compound & symmetry & system & theory & remark & result \\
\hline
wurtzite GaN & P6₃mc, No. 186 & defect pair of a substitutional Al impurity at the Ga site and the Ga vacancy, overall spin moment 1 μB when the defect charge is -2, 0 μB when it is -3 & DD-r2SCAN & such values missed their lab check & Franck–Condon relaxation energy in charge state -2 after a vertical transition from charge state -3 0.60 eV; Huang-Rhys parameter for charge state -2, from the relaxed geometry of charge state -3 14; energy of the effective phonon mode at charge -2, 1D configuration coordinate for the -2/-3 transition 38 meV; Franck–Condon relaxation energy in charge state -3 after a vertical transition from charge state -2 0.67 eV; Huang-Rhys parameter for charge state -3, from the relaxed geometry of charge state -2 14; energy of the effective phonon mode at charge -3, 1D configuration coordinate for the -2/-3 transition 42 meV \\
zinc blende ZnTe & - & substitutional Sn impurity at the Zn site, overall spin moment 1 μB when the defect charge is +1, 0 μB when it is 0 & DD-r2SCAN & such values missed their lab check & Franck–Condon relaxation energy in charge state +1 after a vertical transition from charge state 0 0.26 eV; Huang-Rhys parameter for charge state +1, from the relaxed geometry of charge state 0 19; energy of the effective phonon mode at charge +1, 1D configuration coordinate for the +1/0 transition 13 meV; Franck–Condon relaxation energy in charge state 0 after a vertical transition from charge state +1 0.28 eV; Huang-Rhys parameter for charge state 0, from the relaxed geometry of charge state +1 20; energy of the effective phonon mode at charge 0, 1D configuration coordinate for the +1/0 transition 13 meV \\
2H-WS₂ & - & S vacancy, overall spin moment 0 μB when the defect charge is 0, 1 μB when it is -1 & HSE06 & such values missed their lab check & Franck–Condon relaxation energy in charge state 0 after a vertical transition from charge state -1 0.10 eV; Huang-Rhys parameter for charge state 0, from the relaxed geometry of charge state -1 6.1; energy of the effective phonon mode at charge 0, 1D configuration coordinate for the 0/-1 transition 17 meV; Franck–Condon relaxation energy in charge state -1 after a vertical transition from charge state 0 0.10 eV; Huang-Rhys parameter for charge state -1, from the relaxed geometry of charge state 0 6.3; energy of the effective phonon mode at charge -1, 1D configuration coordinate for the 0/-1 transition 17 meV \\
monoclinic ZrO₂ & - & substitutional Tc impurity at the Zr site, net magnetization 2 μB (q = -3), 1 μB (q = -4), metastable geometry for q = -4 & r2SCAN & one charge is never the lowest (negative U); the spin is unsure; one charge would lose its carrier to a band; from an extrapolated curve; such values missed their lab check & Franck–Condon relaxation energy in charge state -4 after a vertical transition from charge state -3 1.05 eV; Huang-Rhys parameter for charge state -4, from the relaxed geometry of charge state -3 34 \\
low quartz (SiO₂) & - & defect pair of a substitutional C impurity at the Si site and the O vacancy, net magnetization 1 μB (q = +1), 0 μB (q = 0), metastable geometry for q = 0 & HSE06 & one charge is never the lowest (negative U); such values missed their lab check & Franck–Condon relaxation energy in charge state +1 after a vertical transition from charge state 0 3.39 eV; Franck–Condon relaxation energy in charge state 0 after a vertical transition from charge state +1 2.93 eV \\
zinc blende GaP & F-43m, No. 216 & substitutional Rh impurity at the Ga site, overall spin moment 1 μB when the defect charge is +1, 0 μB when it is 0 & HSE06 & the spin is unsure; a lower electronic state was found; such values missed their lab check & Franck–Condon relaxation energy in charge state +1 after a vertical transition from charge state 0 0.26 eV; Huang-Rhys parameter for charge state +1, from the relaxed geometry of charge state 0 26; energy of the effective phonon mode at charge +1, 1D configuration coordinate for the +1/0 transition 10 meV; Franck–Condon relaxation energy in charge state 0 after a vertical transition from charge state +1 0.28 eV; Huang-Rhys parameter for charge state 0, from the relaxed geometry of charge state +1 18; energy of the effective phonon mode at charge 0, 1D configuration coordinate for the +1/0 transition 14 meV \\
zinc blende GaAs & - & substitutional Cl impurity at the As site, overall spin moment 1 μB when the defect charge is +1, 0 μB when it is 0 & HISS & one charge is never the lowest (negative U); from an extrapolated curve; such values missed their lab check & Franck–Condon relaxation energy in charge state +1 after a vertical transition from charge state 0 1.42 eV \\
monoclinic HfO2 & P21/c & C on O's site next to Sn on Hf's site, on the O site with 3 Hf neighbours at a mean 2.08 Å, net spin 1 μB at charge +1 and 2 μB at charge 0 & HSE06 & one charge is never the lowest (negative U); the spin is unsure; such values missed their lab check & Franck–Condon relaxation energy in charge state +1 after a vertical transition from charge state 0 2.51 eV \\
wurtzite AlN & P6₃mc, No. 186 & substitutional Cr impurity at the Al site, overall spin moment 2 μB when the defect charge is +1, 3 μB when it is 0 & HSE06 & such values missed their lab check & Franck–Condon relaxation energy in charge state +1 after a vertical transition from charge state 0 0.87 eV; Huang-Rhys parameter for charge state +1, from the relaxed geometry of charge state 0 11; energy of the effective phonon mode at charge +1, 1D configuration coordinate for the +1/0 transition 74 meV; Franck–Condon relaxation energy in charge state 0 after a vertical transition from charge state +1 0.90 eV; Huang-Rhys parameter for charge state 0, from the relaxed geometry of charge state +1 12; energy of the effective phonon mode at charge 0, 1D configuration coordinate for the +1/0 transition 71 meV \\
diamond-cubic Ge & Fd-3m, No. 227 & As–vacancy pair, overall spin moment 1 μB when the defect charge is -2, 0 μB when it is -3 & HSE06 & less sure for a partly filled level; such values missed their lab check & Franck–Condon relaxation energy in charge state -2 after a vertical transition from charge state -3 0.05 eV; Huang-Rhys parameter for charge state -2, from the relaxed geometry of charge state -3 3.9; energy of the effective phonon mode at charge -2, 1D configuration coordinate for the -2/-3 transition 12 meV; Franck–Condon relaxation energy in charge state -3 after a vertical transition from charge state -2 0.05 eV; Huang-Rhys parameter for charge state -3, from the relaxed geometry of charge state -2 4.1; energy of the effective phonon mode at charge -3, 1D configuration coordinate for the -2/-3 transition 13 meV \\
4H-SiC & P6₃mc, No. 186 & defect pair of a substitutional O impurity at the C site and the C vacancy, hk configuration on C sites, total magnetic moment 1 μ_B for q = +1 and 0 μ_B for q = 0 & HSE06 & such values missed their lab check & Franck–Condon relaxation energy in charge state +1 after a vertical transition from charge state 0 0.48 eV; Huang-Rhys parameter for charge state +1, from the relaxed geometry of charge state 0 9.4; energy of the effective phonon mode at charge +1, 1D configuration coordinate for the +1/0 transition 45 meV; Franck–Condon relaxation energy in charge state 0 after a vertical transition from charge state +1 0.52 eV; Huang-Rhys parameter for charge state 0, from the relaxed geometry of charge state +1 9.3; energy of the effective phonon mode at charge 0, 1D configuration coordinate for the +1/0 transition 51 meV \\
InGaZnO₄ & P2/m, No. 10 & defect pair of a substitutional Li impurity at the Zn site and a substitutional Li impurity at the Zn site, ordered cation arrangement, net magnetization 0 μB (q = 0), 1 μB (q = -1), local-minimum rather than ground-state structure for q = -1 & DD-r2SCAN & from an extrapolated curve; such values missed their lab check & Franck–Condon relaxation energy in charge state 0 after a vertical transition from charge state -1 2.27 eV; Franck–Condon relaxation energy in charge state -1 after a vertical transition from charge state 0 4.78 eV \\
diamond cubic Si & - & defect pair of Au at a substitutional site and S at a substitutional site, overall spin moment 2 μB when the defect charge is +1, 1 μB when it is 0 & DD-r2SCAN & the spin is unsure; such values missed their lab check & Franck–Condon relaxation energy in charge state +1 after a vertical transition from charge state 0 0.16 eV; Huang-Rhys parameter for charge state +1, from the relaxed geometry of charge state 0 10; energy of the effective phonon mode at charge +1, 1D configuration coordinate for the +1/0 transition 16 meV; Franck–Condon relaxation energy in charge state 0 after a vertical transition from charge state +1 0.15 eV; Huang-Rhys parameter for charge state 0, from the relaxed geometry of charge state +1 10; energy of the effective phonon mode at charge 0, 1D configuration coordinate for the +1/0 transition 15 meV \\
rutile TiO₂ & P4₂/mnm, No. 136 & substitutional Ni impurity at the Ti site, overall spin moment 1 μB when the defect charge is +1, 0 μB when it is 0 & HSE06 & one charge is never the lowest (negative U); the spin is unsure; the same atoms are lower as another defect; depends on the cell's size; from an extrapolated curve; such values missed their lab check & Franck–Condon relaxation energy in charge state +1 after a vertical transition from charge state 0 1.11 eV; Huang-Rhys parameter for charge state +1, from the relaxed geometry of charge state 0 31 \\
bixbyite Y₂O₃ & - & substitutional Zr impurity at the Y site, 6-fold O-coordinated Y site, mean distance 2.28 Å, total magnetic moment 0 μB for q = +1 and 1 μB for q = 0, metastable configuration for q = +1 & HISS & such values missed their lab check & Franck–Condon relaxation energy in charge state +1 after a vertical transition from charge state 0 1.23 eV; Huang-Rhys parameter for charge state +1, from the relaxed geometry of charge state 0 23; energy of the effective phonon mode at charge +1, 1D configuration coordinate for the +1/0 transition 50 meV; energy of the effective phonon mode at charge 0, 1D configuration coordinate for the +1/0 transition 48 meV \\
beta-Ga2O3 & C2/m & K on Ga's site, on the Ga site with 6 O neighbours at a mean 2.00 Å, net spin 0 μB at charge 0 and 1 μB at charge -1 & HSE06 & a lower electronic state was found; one charge is never the lowest (negative U); from an extrapolated curve; such values missed their lab check & Franck–Condon relaxation energy in charge state -1 after a vertical transition from charge state 0 4.26 eV; Huang-Rhys parameter for charge state -1, from the relaxed geometry of charge state 0 120 \\
zinc blende InP & - & substitutional Cu impurity at the In site, overall spin moment 2 μB when the defect charge is 0, 1 μB when it is -1 & DD-r2SCAN & such values missed their lab check & Franck–Condon relaxation energy in charge state 0 after a vertical transition from charge state -1 0.08 eV; Huang-Rhys parameter for charge state 0, from the relaxed geometry of charge state -1 5.4; energy of the effective phonon mode at charge 0, 1D configuration coordinate for the 0/-1 transition 12 meV; Franck–Condon relaxation energy in charge state -1 after a vertical transition from charge state 0 0.10 eV; Huang-Rhys parameter for charge state -1, from the relaxed geometry of charge state 0 6.0; energy of the effective phonon mode at charge -1, 1D configuration coordinate for the 0/-1 transition 13 meV \\
bixbyite In₂O₃ & - & interstitial N, net magnetization 1 μB (q = +4), 0 μB (q = +3), metastable geometry for q = +3 & HISS & the same atoms are lower as another defect; such values missed their lab check & Franck–Condon relaxation energy in charge state +4 after a vertical transition from charge state +3 1.73 eV; Huang-Rhys parameter for charge state +4, from the relaxed geometry of charge state +3 50; energy of the effective phonon mode at charge +4, 1D configuration coordinate for the +4/+3 transition 32 meV; Franck–Condon relaxation energy in charge state +3 after a vertical transition from charge state +4 2.03 eV; Huang-Rhys parameter for charge state +3, from the relaxed geometry of charge state +4 47; energy of the effective phonon mode at charge +3, 1D configuration coordinate for the +4/+3 transition 41 meV \\
HfZrO₄ & Pc, No. 7 & defect pair of a substitutional Ta impurity at the Hf site and interstitial H, overall spin moment 0 μB when the defect charge is -2, 1 μB when it is -3 & r2SCAN & such values missed their lab check & Franck–Condon relaxation energy in charge state -2 after a vertical transition from charge state -3 0.71 eV; Huang-Rhys parameter for charge state -2, from the relaxed geometry of charge state -3 17; energy of the effective phonon mode at charge -2, 1D configuration coordinate for the -2/-3 transition 31 meV; energy of the effective phonon mode at charge -3, 1D configuration coordinate for the -2/-3 transition 29 meV \\
wurtzite ZnO & - & defect pair of a substitutional Ag impurity at the Zn site and the Zn vacancy, overall spin moment 2 μB when the defect charge is +1, 1 μB when it is 0 & HISS & the spin is unsure; a lower electronic state was found; such values missed their lab check & Franck–Condon relaxation energy in charge state +1 after a vertical transition from charge state 0 0.93 eV; Huang-Rhys parameter for charge state +1, from the relaxed geometry of charge state 0 35; energy of the effective phonon mode at charge +1, 1D configuration coordinate for the +1/0 transition 23 meV; Franck–Condon relaxation energy in charge state 0 after a vertical transition from charge state +1 1.08 eV; Huang-Rhys parameter for charge state 0, from the relaxed geometry of charge state +1 35; energy of the effective phonon mode at charge 0, 1D configuration coordinate for the +1/0 transition 27 meV \\
corundum (Al₂O₃) & - & substitutional Ag impurity at the Al site, overall spin moment 1 μB when the defect charge is -1, 0 μB when it is -2 & r2SCAN & such values missed their lab check & Franck–Condon relaxation energy in charge state -1 after a vertical transition from charge state -2 1.31 eV; Huang-Rhys parameter for charge state -1, from the relaxed geometry of charge state -2 39; energy of the effective phonon mode at charge -1, 1D configuration coordinate for the -1/-2 transition 26 meV; Franck–Condon relaxation energy in charge state -2 after a vertical transition from charge state -1 1.41 eV; Huang-Rhys parameter for charge state -2, from the relaxed geometry of charge state -1 46; energy of the effective phonon mode at charge -2, 1D configuration coordinate for the -1/-2 transition 24 meV \\
beta-Si₃N₄ & P6₃/m, No. 176 & defect pair of the Si vacancy and interstitial H, net magnetization 0 μB (q = -1), 1 μB (q = -2), metastable geometry for q = -2 & HSE06 & a lower electronic state was found; one charge is never the lowest (negative U); such values missed their lab check & Franck–Condon relaxation energy in charge state -1 after a vertical transition from charge state -2 2.45 eV; Franck–Condon relaxation energy in charge state -2 after a vertical transition from charge state -1 3.05 eV \\
cuprite (Cu₂O) & - & substitutional N impurity at the O site, overall spin moment 1 μB when the defect charge is 0, 0 μB when it is -1 & DD-r2SCAN & such values missed their lab check & Franck–Condon relaxation energy in charge state 0 after a vertical transition from charge state -1 0.07 eV; Huang-Rhys parameter for charge state 0, from the relaxed geometry of charge state -1 5.6; energy of the effective phonon mode at charge 0, 1D configuration coordinate for the 0/-1 transition 8 meV; Franck–Condon relaxation energy in charge state -1 after a vertical transition from charge state 0 0.08 eV; Huang-Rhys parameter for charge state -1, from the relaxed geometry of charge state 0 5.8; energy of the effective phonon mode at charge -1, 1D configuration coordinate for the 0/-1 transition 8 meV \\
rutile GeO₂ & - & substitutional vanadium impurity at the Ge site, overall spin moment 0 μB when the defect charge is +1, 1 μB when it is 0 & HISS & such values missed their lab check & Franck–Condon relaxation energy in charge state +1 after a vertical transition from charge state 0 0.96 eV; Huang-Rhys parameter for charge state +1, from the relaxed geometry of charge state 0 22; energy of the effective phonon mode at charge +1, 1D configuration coordinate for the +1/0 transition 36 meV; Franck–Condon relaxation energy in charge state 0 after a vertical transition from charge state +1 1.33 eV; Huang-Rhys parameter for charge state 0, from the relaxed geometry of charge state +1 29; energy of the effective phonon mode at charge 0, 1D configuration coordinate for the +1/0 transition 39 meV \\